Formula	Symmetry	System	Functional	Calculated band gap [eV]
CaNiAsN	No. 129	(100) facet, 5.5 Å thin film	hybrid DFT (HSE06)	0.00